At the DFT-r2SCAN level, the (0001) surface of Hf3N2Te (P63/mmc) shows a work function Φ of 4.3 eV.

At the DFT-r2SCAN level, the (101) surface plane of ZnCs₃F₅ (I4/mcm) shows a valence band maximum below the vacuum level of 6.1 eV.

According to the study of adsorption in BEEF-vdW (on RPBE's structures), the (001) surface plane of Hf₂GeSiAs₂ (P4̄m2) (slab: large) has a BEEF-vdW error estimate for E_ads(H) of 0.08 eV.

At the PBE0 level, GdY2Sc3O6(O2)3 (Cm) shows a crystallographic density D_x of 5.18 g/cc and a formation energy with respect to competing phases of 106 meV per atom.

According to DFT-r2SCAN, Zr₄HfSc₇Ca₄AsS₂₃ (P1) has a magnetization M of 0.0 Bohr magnetons per atom.

At the DFT-r2SCAN level, the (112̄2) surface plane of Be₃ZnLiAsTe₃ (P3m1) shows an E_surf of 0.4 J/m2.

At the DFT-r2SCAN level, the H interstitial in CoMnSi₂ (P2₁) shows a binding energy of a single interstitial H atom of -0.60 eV, a ΔV on adding one H atom of 1.5 Å3, a change in total cell magnetisation on addition of one hydrogen atom of -1.04 Bohr magnetons and a loss of net moment upon insertion of a single hydrogen atom of 1.04 Bohr magnetons.

According to DFT-r2SCAN, the (011̄2) surface plane of Cu₂ZrAs₂ (P3̄m1) has a work function Φ of 4.4 eV.